Formula; Symmetry; Case; Method; Remark; Result
wadsleyite (Mg2SiO4); Imma; biaxial ε∥ = +1.2%, (001) plane; PBEsol; doubtful; orientationally averaged effective hole mass (harmonic average) 2.241 m_e
alpha-YSF; -; -; HSE06; -; calculated band gap 2.24 eV
trigonal Hf2SnV2Se10; P-3m1; -; LDA; -; net spin moment 0.15 μB/atom
tetragonal Ni13CoIr2; P4/mmm; -; PBEsol; -; lowest optical phonon frequency at Γ (imaginary shown as negative) -105.9 cm-1
tetragonal LuBiO4; I41/a; -; PBEsol; doubtful; orientationally averaged effective hole mass (harmonic average) 2.565 m_e
NbW4Co5; P4/mmm; -; PET-OMat-S (machine-learned potential); -; heat of formation 0.19 eV per atom
NaSmSe2; R-3m; -; r2SCAN+SOC; -; "density of states within about 0.2 eV of the Fermi energy 0.641 states/eV per atom; largest atomic spin magnetic moment 5.011 Bohr magnetons; maximum absolute local orbital moment 0.524 Bohr magnetons"
trigonal CaK2Se2; P-3m1; biaxial ε∥ = +1.6%, (10-10) plane; r2SCAN; doubtful; orientationally averaged effective hole mass (harmonic average) 2.562 m_e
rhombohedral BiSc3O6; R-3; with the lattice vectors of YSc3O6; HSE06; -; "mean nearest-neighbour distance 2.065 angstrom; ⟨dNN⟩ (Bi site, 6-fold coordination) 2.338 angstrom"
tetragonal HfVO4; I41md; -; MACE-MPA-0 (machine-learned potential); -; bulk modulus 198 GPa
YGaBr6; Fm-3m; -; r2SCAN; -; mean atomic volume 37.4 Å³/atom
Cd2Ru3O8; C2/m; -; HSE06; doubtful; calculated band gap 0.63 eV
cubic Kr; Im-3m; -; rSCAN; doubtful; orientationally averaged effective hole mass (harmonic average) 2.955 m_e
orthorhombic HoSCl; Pmmn; -; PBEsol; -; largest atomic spin magnetic moment 3.768 Bohr magnetons
orthorhombic Ti4IrZn3; Pmmm; -; r2SCAN; doubtful: it relaxed to a cell whose proportions differ from the given one's by over 8%; heat of formation -0.42 eV per atom
tetragonal Y2Li2In; P4/mbm; -; PET-OMat-S (machine-learned potential); without LO-TO splitting; highest-frequency Γ mode without LO–TO splitting 423 cm-1